Simulation summary

At the PBEsol level, CoPt<sub>5</sub>(110) in P4/mmm (7.7 Å slab) shows a density of states within about 0.2 eV of the Fermi energy of 1.349 states/eV per atom, a spin polarization near E<sub>F</sub> of -12.66 % and a maximum atom-resolved spin moment of 2.080 μ_B.
At the r²SCAN level, ordered CaSnAs<sub>0.5</sub>P<sub>0.5</sub>(110) in P4mm (8.9 Å slab) shows a density of states within about 0.2 eV of the Fermi energy of 0.177 states/eV per atom.
According to r²SCAN, Ti<sub>5</sub>TaCo<sub>6</sub>(010) in Cmmm (18.8 Å slab) (remark: doubtful) has a density of states within about 0.2 eV of the Fermi energy of 0.665 states/eV per atom, a spin polarization near E<sub>F</sub> of 56.74 % and a maximum atom-resolved spin moment of 1.431 μ_B.
According to HSE06, La<sub>2</sub>NiAgZn(010) in P2<sub>1</sub>/m (6.7 Å slab) has a density of states within about 0.2 eV of the Fermi energy of 0.611 states/eV per atom.
At the r²SCAN level, Mg<sub>2</sub>In<sub>3</sub> in R-3m shows a density of states within about 0.2 eV of the Fermi energy of 0.369 states/eV per atom.
According to HSE06, Au<sub>4</sub>Cu<sub>4</sub>Ge in I4/mmm has a density of states within about 0.2 eV of the Fermi energy of 0.237 states/eV per atom.
At the HSE12s level, V<sub>4</sub>Mo(0001) in R-3m (13.0 Å slab) shows a density of states within about 0.2 eV of the Fermi energy of 1.046 states/eV per atom.
According to HSEsol, W<sub>2</sub>Cr in I4/mmm has a density of states within about 0.2 eV of the Fermi energy of 0.367 states/eV per atom and a Fermi velocity averaged over the Fermi surface of 7.415 10⁵ m/s.
At the N12 level, Ba<sub>3</sub>LaO<sub>4</sub> in I4/mmm shows a density of states within about 0.2 eV of the Fermi energy of 0.292 states/eV per atom.
At the r²SCAN level, Hf<sub>5</sub>Zr<sub>2</sub>N<sub>2</sub> in C2/m shows a density of states within about 0.2 eV of the Fermi energy of 0.836 states/eV per atom.
According to PBEsol, Pd<sub>7</sub>CuAs<sub>2</sub>(100) in I4/mmm (5.9 Å slab) has a density of states within about 0.2 eV of the Fermi energy of 0.448 states/eV per atom.
At the optB88-vdW level, IrRhAl<sub>4</sub> in C2/m shows a density of states within about 0.2 eV of the Fermi energy of 0.210 states/eV per atom.
At the HISS level, Pt<sub>3</sub>Pd<sub>2</sub>Ga(010) in C2/m (4.2 Å slab) shows a density of states within about 0.2 eV of the Fermi energy of 0.519 states/eV per atom.
At the PBEsol level, a (100) film of ScPd<sub>5</sub>Ag<sub>2</sub> (~8 Å slab cut parallel to {110} of the tetragonal parent structure, with Cu occupying the outermost Ag sites) shows a density of states within about 0.2 eV of the Fermi energy of 0.612 states/eV per atom.
At the r²SCAN level, the (11-20) surface of TiNb3CN3 in R3m (7.7 Å film) shows a density of states within about 0.2 eV of the Fermi energy of 0.381 states/eV per atom.
At the HSE12 level, Nb<sub>6</sub>Mo<sub>5</sub>Pt(001) in Immm (20.3 Å slab) shows a density of states within about 0.2 eV of the Fermi energy of 0.440 states/eV per atom.
At the PBEsol level, Ba<sub>3</sub>Ga<sub>2</sub>Si<sub>4</sub> in C2/m shows a density of states within about 0.2 eV of the Fermi energy of 0.450 states/eV per atom.
At the r2SCAN+D3(BJ) level, TiRu<sub>3</sub>P<sub>2</sub>(010) in Pmc2<sub>1</sub> (6.8 Å slab) (remark: doubtful: the average over energy may be far from the value at the Fermi level itself, and can even change the other way) shows a density of states within about 0.2 eV of the Fermi energy of 0.550 states/eV per atom.
At the HSE06 level, the (100) surface of Hf2AlSi2 in Immm (7.7 Å film) shows a density of states within about 0.2 eV of the Fermi energy of 0.374 states/eV per atom.
According to TM, SrMgPtGa<sub>2</sub>(100) in Imm2 (6.5 Å slab) has a density of states within about 0.2 eV of the Fermi energy of 0.615 states/eV per atom.
According to HSE12, MgV<sub>2</sub>Rh<sub>3</sub>(110) in P4/mmm (8.0 Å slab) (remark: doubtful) has a density of states within about 0.2 eV of the Fermi energy of 0.417 states/eV per atom.
At the LDA level, TaW<sub>3</sub>(100) in Immm (9.5 Å slab) shows a density of states within about 0.2 eV of the Fermi energy of 0.818 states/eV per atom.
At the LDA level, NiCu2Al in I-4m2 shows a density of states within about 0.2 eV of the Fermi energy of 0.419 states/eV per atom, a Fermi velocity averaged over the Fermi surface of 6.694 10⁵ m/s, a G<sub>Hill</sub> of 67.10 GPa, a Young's modulus (Voigt–Reuss–Hill average) of 180.0 GPa, a c<sub>11</sub> of 232.4 GPa and a c<sub>12</sub> of 152.4 GPa.
At the r²SCAN level, Ag<sub>7</sub>Cu in Cmmm shows a density of states within about 0.2 eV of the Fermi energy of 0.235 states/eV per atom.
According to HSEsol, the (110) surface of V3Mo in Cmcm (9.8 Å film) has a density of states within about 0.2 eV of the Fermi energy of 0.919 states/eV per atom.
According to HSE06, ScHfRuCo(110) in P4mm (4.5 Å slab) has a density of states within about 0.2 eV of the Fermi energy of 0.292 states/eV per atom, a spin polarization near E<sub>F</sub> of -13.29 % and a maximum atom-resolved spin moment of 1.727 μ_B.
At the HSE06 level, Co<sub>5</sub>Ni in P-62m (remark: doubtful: the cells may be in different spin or electronic states, so their differences needn't come from the stated change) shows a density of states within about 0.2 eV of the Fermi energy of 0.509 states/eV per atom, a spin polarization near E<sub>F</sub> of -59.11 % and a maximum atom-resolved spin moment of 2.053 μ_B.
According to LDA, Fe<sub>2</sub>NiAs in I4/mmm has a density of states within about 0.2 eV of the Fermi energy of 0.507 states/eV per atom, a Fermi velocity averaged over the Fermi surface of 3.733 10⁵ m/s, a spin polarization near E<sub>F</sub> of -16.19 % and a maximum atom-resolved spin moment of 2.665 μ_B.
According to PBEsol, SnBiSe3 in P21/m has a density of states within about 0.2 eV of the Fermi energy of 0.356 states/eV per atom.
At the r²SCAN level, RuFeSi(100) in Cmcm (5.7 Å slab) shows a density of states within about 0.2 eV of the Fermi energy of 0.707 states/eV per atom, a spin polarization near E<sub>F</sub> of -9.44 % and a maximum atom-resolved spin moment of 2.923 μ_B.
According to r²SCAN, AlNbCN(11-20) in P3m1 (8.1 Å slab) has a density of states within about 0.2 eV of the Fermi energy of 0.234 states/eV per atom.
At the r²SCAN level, the (100) surface of CaMgPt2Al in I-4m2 (10.2 Å film) (remark: doubtful) shows a density of states within about 0.2 eV of the Fermi energy of 0.383 states/eV per atom.